DFT results

Q: What does LAK ΔSCF on r2SCAN geometries give for an O atom (neighbours Ga at 1.81 Å (which has 4 O), Ga at 1.89 Å (4 O), In at 2.15 Å (6 O)) in a-InGaZnO4 obtained at a quenching rate of 3 K ps⁻¹ (pristine, quenched model 5) (remark: not checked against measurements; a learned potential made the glass)?
A: The O 1s core-level binding energy shift relative to the O average in the defect-free film is 0.42 eV.